First-principles data

compound & space group & functional & result \\
\hline
rhombohedral BaSrPCl & R3m, rhombohedral & r2SCAN & shear modulus (Hill average) 18.64 GPa; Young's modulus (Hill average) 46.77 GPa; elastic constant C11 62.86 GPa; elastic constant C12 20.15 GPa; elastic constant C13 20.28 GPa \\
AuS & P21/c & r2SCAN+D3(BJ) & shear modulus (Hill average) 21.88 GPa; Young's modulus (Hill average) 58.14 GPa; Poisson's ratio (Hill average) 0.329; longitudinal speed of sound in a polycrystal 3.022 km/s; transverse speed of sound in a polycrystal 1.527 km/s \\
tetragonal LiGaSnSe$_{4}$ & I-4, tetragonal & MACE-MPA-0 (machine-learned potential) & shear modulus (Hill average) 13.54 GPa; Young's modulus (Hill average) 33.51 GPa; elastic constant C11 32.76 GPa; elastic constant C12 8.59 GPa; elastic constant C13 19.61 GPa; elastic constant C33 36.59 GPa \\
rhombohedral PtSe$_{2}$ & R-3m, rhombohedral & r2SCAN+D3(BJ) & shear modulus (Hill average) 22.52 GPa; Young's modulus (Hill average) 57.84 GPa; elastic constant C11 147.5 GPa; elastic constant C12 49.50 GPa; elastic constant C13 16.83 GPa \\